compound; symmetry; case; method; result
orthorhombic Ca4MgTeS4; Immm; -; HSE06; calculated band gap 2.6 eV
Zr6GaBi2; P-62m; neutral Bi vacancy, 27-atom cell, from the pure elements; PET-OMAD-S (machine-learned potential); energy of formation 3.3 eV